[r2SCAN+rVV10] slab model of the monoclinic Hf0.5Zr0.5O2 (011) surface (P21/c, free-standing, 3 cation layers), Hf and Zr alternating from plane to plane, clean and uncapped (remark: not checked against measurements): in-plane surface stress τ in the direction of the 5.11 Å cell vector (positive in tension) = -0.36 N/m, surface stress σ_s perpendicular to the 5.11 Å cell vector (negative if compressive) = 4.00 N/m, absolute shear surface stress along the 5.11 Å lattice vector = 0.37 N/m